Computed values

We ran r2SCAN ΔSCF on r2SCAN+rVV10 geometries on a C atom (bonded to 3 H and Al; one of 2 alike) of intact adsorbed AlHMe2 on NiSi(010) (clean surface, Pnma indexing, b = shortest axis) (θ = 0.89 nm⁻²) (remark: not checked against measurements; the thin slab distorts; the surface is metastable, as it has a lower form; partly dissociated, with a bond stretched by over 18%; at best metastable, as a reacted form is lower) and found that its core-level C 1s binding-energy shift (relative to C bonded to 3 H and Al in gaseous AlHMe2, after adding the adsorbate-free surface's work function) is -1.74 eV, its initial-state part of the C 1s shift (relative to C bonded to 3 H and Al in gaseous AlHMe2, after adding the adsorbate-free surface's work function) is 0.30 eV and its final-state (screening) part of the C 1s shift (relative to C bonded to 3 H and Al in gaseous AlHMe2, after adding the adsorbate-free surface's work function) is -2.04 eV.
We ran HSE06 on r2SCAN geometries on an O atom (bonded to 3 In; 2.54 Å from the defect) at interstitial H (charge -1; as H on metal; nearest metals In at 1.9 Å, In at 2.2 Å, In at 2.7 Å, In at 2.8 Å and Ga at 2.9 Å) in a-In–Ga–Zn–O with cation ratio In:Ga:Zn = 3:2:1 (remark: such values missed their lab check; a learned potential made the glass; usually not the lowest form at this charge) and found that its quadrupole coupling C_Q of ¹⁷O is 4.68 MHz.
When the reactant complex (RC) of Ti(CH3CH(CH3)O)4 + HCOOH → Ti(CH3CH(CH3)O)3(HCOO) + CH3CH(CH3)OH, a gas-phase protolysis (spin-zero state) is calculated with r2SCAN-D4//ωB97X-D3(BJ) (remark: not checked against measurements), the enthalpy at 298 K relative to the separated reactants is -74.2 kJ/mol.
When the gas-phase abstraction Ru(CH2CHCH2)2(cod) + CH3 → Ru(cyclo[CH2CH2CHCHCH2CHCHCH])(CH2CHCH2)2 + CH4 (cod: 1,5-cyclooctadiene) is calculated with transition-state theory with Eckart tunneling on PW6B95-D3(BJ)//ωB97X-D3(BJ) (remark: not checked against measurements), the log10 of the rate constant in cm³ molecule⁻¹ s⁻¹ (100 °C, high-pressure limit) is -15.8, the log10 of the rate constant in cm³ molecule⁻¹ s⁻¹ (200 °C, high-pressure limit) is -15.3, the log10 of the rate constant in cm³ molecule⁻¹ s⁻¹ (300 °C, high-pressure limit) is -14.9 and the log10 of the rate constant in cm³ molecule⁻¹ s⁻¹ (400 °C, high-pressure limit) is -14.6.
When the As–As complex (As_{N}–As_{N}) in wurtzite gallium(III) nitride (P63mc, #186) (charge +1, spin 1/2, about Cs symmetry, nucleus: N with 4 Ga at 1.92 to 1.96 Å, 3.32 Å from the atom with the most spin, mean of 2 alike) is calculated with r2SCAN on HSE06 geometries, the quadrupole coupling eQVzz/h of ¹⁴N is 0.33 MHz and the net spin on the atom (in its Voronoi cell) is 0.062 electrons.
When an ordered monolayer of the carboxylic acid C7H6O2 (R-COOH → RCOO* + ½ H2, R = phenyl) on bare (111)-oriented aluminum surface is calculated with r2SCAN+rVV10 on rev-vdW-DF2 geometries (remark: this kind of calculation missed its lab check), the packing density with the lowest energy per molecule (out of 3.63, 4.15 and 4.84) is 4.84 molecules/nm².
When the band of the umbrella of CH3 bonded to In (2 modes per cell) at the reacting site after the step O-H* + InMe3 → O-InMe2* + CH4 on (-111) facet of monoclinic HfO2 hydroxylated to 2.3 terminal and 2.3 bridging OH sites per nm² (A_cell = 1.3 nm²) is calculated with GGA-PBEsol (remark: not checked against measurements; another conformer than in r2SCAN+rVV10; noisy force constants; the product may have lower forms), the infrared intensity (per cell, field normal to the surface) is 2.8 km/mol.
When the gas-phase dissociative electron attachment e⁻ + AsMe2(NEtMe) → AsMe2⁻ + NEtMe is calculated with PBE0-D3(BJ)//ωB97X-D3(BJ) (remark: not checked against measurements), the thermochemical threshold energy at 0 K is 1.70 eV.
When a Te dopant on an O site (Te_{O}) in β-gallium(III) oxide (C2/m, #12) (charge +1, spin 1/2, on the O site with 3 Ga at a mean 1.91 Å, about Cs symmetry, nucleus: Ga with 5 O at 1.90 to 2.14 Å and 1 Te at 2.53 Å, 2.53 Å from the atom with the most spin, mean of 2 alike) is calculated with DD-PBE0 on HSE06 geometries (remark: this charge is never the stable one), the quadrupole coupling eQVzz/h of ⁶⁹Ga is -20.4 MHz and the net spin on the atom (in its Voronoi cell) is 0.019 electrons.
We ran HSE06-D3(BJ)//r2SCAN+rVV10 on the reaction O-H* + O-Al(acac)2* → (O)2Al(acac)* + Hacac (later ligand exchange; following O-H* + Al(acac)3 → O-Al(acac)2* + Hacac; the grafted Al is bonded to one O of the surface) on a-SiO2 (4.1 OH/nm²) (lateral cell size 1.45 nm²) (remark: r2SCAN+rVV10 missed its lab check on barriers; may be largely strain; one patch of a glass that a learned potential made) and found that its activation barrier is 1.39 eV, its reverse barrier (from the adsorbed products) is 0.26 eV and its overall barrier (largest rise from any state to a later one, desorption included) is 1.85 eV.
When the aqueous cleavage of the Si-Sb bond of SiH2(OH)-SbH2 (a cluster model of antimony-doped silicon) by HF2⁻ with NH4⁺ (3 further explicit waters, etchant at 1 mol/L, its parts already together, associative path) is calculated with ωB97M-V/C-PCM//B3LYP-D4 (remark: this method missed its lab check), the Gibbs energy barrier at 25 °C (largest rise from the reactants or any minimum reached first) is 49.8 kJ/mol and the log10 of the Eyring rate per bond in s⁻¹ (25 °C, 1 mol/L of preassociated etchant) is 4.1.
We ran CCSD(T) with measured sublimation enthalpies on the reaction 1/2 Al(CH3CH(CH2)CH3)3(g) + IrCl(CO)3(g) → Ir(s) + 1/2 Al(CH3CH(CH2)CH3)Cl2(g) + CH3C(CH2)CH3(g) + 3 CO(g) + 1/2 H2(g) and found that its reaction enthalpy at 298 K is 0.78 eV.